Formula  Space group  System  Method  Remark  Surface energy [J/m2]
cubic CrRh3  No. 221  (111)-oriented surface, film thickness 8.6 Å  DFT-LDA  doubtful: it includes the strain energy of another functional's geometry  2.73